a free-standing (010) film of 4 cation layers cut from polar orthorhombic (Pca21) HfO2, polar axis c, with 2 H2O taken up on each face per 26 Å² cell by HSE06 on r2SCAN+rVV10 geometries (remark: this method missed its lab check; sensitive to the arrangement of H; the k-mesh can miss a band edge) -> depth of the bulk valence band maximum below the average of the two surface vacuum levels 8.05 eV
free-standing (-111) slab of monoclinic (P21/c) ZrO2 with 5 cation layers, 2×1 lateral cell, bare surfaces by one-shot HSE06 on r2SCAN+rVV10 orbitals and geometries (remark: not checked against measurements; the k-mesh can miss a band edge) -> IP (average of both sides) 7.60 eV, depth of the conduction band minimum below the vacuum level, averaged over both faces 2.49 eV, theoretical energy gap (counting any surface states) 5.11 eV
freestanding (011)-oriented Hf0.5Zr0.5O2 thin film 8 cation layers thick, cut from the ferroelectric orthorhombic Pca2_1 phase, polar axis along c, alternating Hf and Zr planes, 3 HCl adsorbed per 37 Å² surface cell on each side by r2SCAN+rVV10 (remark: not checked against measurements; it may have no barrier to the lower form; some molecules are loosely bound and turn easily; sensitive to the arrangement of H; only metastable; the k-mesh can miss a band edge) -> ionization potential of the positively poled surface 5.43 eV, IP (P⁻ surface) 7.62 eV, E_vac − E_CBM at the positive polar face 3.89 eV, χ (P⁻ surface) 6.09 eV, theoretical energy gap (counting any surface states) 1.54 eV